Computed values

tetragonal ZrTiFe2Ir2Si2 (P-4m2) by DFT (PBEsol) => theoretical band gap 0.00 eV